| formula | symmetry | system | method | remark | result |
|---|---|---|---|---|---|
| UFe3B2 | P6/mmm | +1.5% biaxial strain in the (0001) plane | CHGNet 0.3.0 (machine-learned potential) | without LO-TO splitting | highest optical phonon frequency at Γ 473 1/cm |
| orthorhombic Ni2Pt3CoSi3 | No. 44 | +1.5% axial strain along [001] at fixed cross-section | HISS | - | near-Fermi-level density of states (DOS, window half-width ≈ 0.2 eV) 0.368 states/eV per atom |